Crystal & Symmetry & System & Method & Remark & Result \\
\hline
PdAg4Zn5 & #123 & (101) slab, 12.1 Å film & mBEEF & - & WF 4.19 eV \\
Pr2NBi & #129 & - & PBEsol & - & magnetization M 0.99 μB per atom \\
Sr10Si10O & #12 & Ca_Sr center (14-fold site), 1 in 20 & rev-vdW-DF2 & doubtful: it includes the strain energy of another functional's geometry & substitution energy E_sub -0.53 eV \\
Ba3GaO5 & #140 & neutral v_O center (6-fold site), 36-atom cell, from the pure elements & r2SCAN+rVV10 & - & formation energy 0.46 eV \\
Ru4Ge3Si3 & #5 & neutral Si_Ru center (site 3 of 5), 40-atom cell, from the pure elements & SevenNet-0+D3(BJ) (machine-learned potential) & - & formation energy 1.35 eV \\
USi2 & I41/amd & (100) surface, 5.8 Å film & PBEsol & - & surface energy per unit area 1.97 J m⁻² \\
TaAsTe & Immm & (001) surface, 12.9 Å film & HSE06 & doubtful: it includes the strain energy of another functional's geometry & surface energy per unit area 1.27 J m⁻² \\
Mg6RhBi2 & P-62m & (10-10) surface, 14.0 Å film & HSE03 & doubtful & WF 3.71 eV \\
Y5CuTe4 & #87 & Ag_Cu center, 1 in 4 & r2SCAN+SOC & doubtful: it includes the strain energy of another functional's geometry & substitution energy E_sub -0.05 eV \\
SrCuGaSi2 & #119 & (100) slab, 8.5 Å film & HSE06 & - & WF 3.57 eV \\
YAg2Al & #225 & - & LDA & doubtful: it includes the strain energy of another functional's geometry & formation energy -0.38 eV/atom \\
Ga6NP3As2 & #6 & neutral P_As center (site 2 of 2), 24-atom cell & r2SCAN & - & avg. 1NN radial relaxation around the defect (+ outward, − inward) -0.052 Å; maximum displacement of a host atom from its unrelaxed position 0.054 Å \\
MnSb2S4 & #2 & Br_S center (site 2 of 4), 1 in 16 & TM & not the ground state; doubtful: it includes the strain energy of another functional's geometry & substitution energy E_sub 0.66 eV \\
SrCa2Ga2 & I4/mmm & Ba substituting for Sr, 1 in 5 & PBEsol & - & electronic DOS in a window of about ±0.4 eV centered on the Fermi energy 0.879 states/eV per atom \\
Sn2Ge2STe3 & #6 & neutral S_Te center (next to 2 Ge and 1 Sn), 32-atom cell & DD-PBE0 & - & computed width of the largest electronic gap close to EF 0.679 eV; computed highest occupied to lowest unoccupied eigenvalue gap 0.679 eV \\
alpha-Al2O3 & R-3c & Cu substituting for Al, 1 in 16 & TASK & - & M_tot per cell 2 μ_B; maximum spin magnetic moment on a single atom 0.979 μ_B \\
In2BiTe & #63 & (001) slab, 12.4 Å film & r2SCAN & - & surface energy per unit area 0.19 J m⁻² \\
Mo4C3 & #160 & (11-20) slab, 7.5 Å film & r2SCAN+SOC & - & electronic DOS in a window of about ±0.2 eV centered on the Fermi energy 0.528 states/eV per atom \\
Cu2InAlSSe3 & #1 & neutral Cu_Al center, 40-atom cell & r2SCAN+rVV10 & doubtful: the moment doesn't fit the electron count, so bands are partly filled on this k-mesh & computed width of the largest electronic gap close to EF 0.672 eV; computed highest occupied to lowest unoccupied eigenvalue gap 0.000 eV \\
Mg5VO6 & C2/m & N substituting for O (site 2 of 2), 1 in 18 & r2SCANh & - & computed width of the largest electronic gap close to EF 1.440 eV; computed highest occupied to lowest unoccupied eigenvalue gap 1.440 eV; M_tot per cell 8 μ_B; maximum spin magnetic moment on a single atom 2.386 μ_B \\
Sr3HfGe2O9 & #164 & - & HSE06 & - & computed width of the largest electronic gap close to EF 4.310 eV; computed highest occupied to lowest unoccupied eigenvalue gap 4.310 eV \\
Ti2C (dititanium carbide) & #164 & (10-10) slab, 10.5 Å film & HSE06 & doubtful: it includes the strain energy of another functional's geometry & surface energy per unit area 2.77 J m⁻² \\
Hf2Fe2Ir4CoNi3Ga4 & Fmm2 & - & BEEF-vdW & doubtful: it includes the strain energy of another functional's geometry & formation energy -0.43 eV/atom \\
Nb2TiGe2 & P4/mbm & - & PBEsol & - & cell volume per atom 16.1 Å^3/atom \\